rSCAN predicts that Li1 Na1 S2 Zn1 (P3m1) (-0.75% biaxial strain in the (0001) plane) has an electron effective mass m* of 0.23 m0.
HSE06+D3(BJ) predicts that BiSe$_{2}$ (bismuth diselenide) (R-3m) has a computed bandgap of 0.00 eV.
PET-OMat-S (machine-learned potential) predicts that Cu2 Rh2 Ti1 W1 (Imm2) (remark: without LO-TO splitting) has a highest optical phonon frequency at Γ of 391 cm^-1.
DFT (r2SCAN) predicts that Ba3FeTa2O9 (P-3m1) (+1.5% biaxial strain in the (0001) plane) (remark: doubtful: the cells may be in different spin or electronic states, so their differences needn't come from the stated change) has a maximum local spin moment of 3.630 Bohr magnetons, an elastic strain energy of -2.224 meV/atom and a half-trace of the in-plane stress tensor (compression negative) of 2.967 GPa.
PET-OMat-S (machine-learned potential) gives Fe1 Ga5 Y1 (P4/mmm) a formation enthalpy of -0.40 eV atom⁻¹.
DFT (r2SCAN) gives Ag2 Ca1 S4 Si1 (Pmn2$_{1}$) a longest S–neighbour distance in the first coordination sphere of 2.139 angstrom.
DFT (r2SCAN) gives Au1 Cu8 Pd5 (Amm2) (at 5 GPa) a length of lattice vector a of 4.002 angstrom, a cell length b of 4.005 angstrom, a cell parameter along the c axis of 22.40 angstrom, a density of 11.45 g/cc, a mean distance to the closest neighbouring atom of 2.492 angstrom and a minimum first-shell distance around Cu of 2.423 angstrom.
r2SCAN+rVV10 predicts that PdCrS4 (P2/m) has a magnetic moment per atom of 0.41 Bohr magnetons per atom.